[HSE03] AlBN2 in P3m1: theoretical band gap = 5.2 eV
[GGA-PBE] HfZrCl8 in P2 (remark: doubtful): hole mass (harmonic mean over directions) = 2.098 m_e
[GGA-PBE] Ti-Mn-Os compound Ti2MnOs in Fm-3m, Zn-for-Mn substitution, 1 in 8 (remark: doubtful): net spin moment of the cell = 1.94 μB
[GGA-PBE] GaBP2 in P3m1, (11-20) slab, 7.1 Å film: mean distance to the nearest neighbour = 2.041 Å, distance between the film's outermost nuclei = 6.072 Å, shortest distance between two atoms = 1.907 Å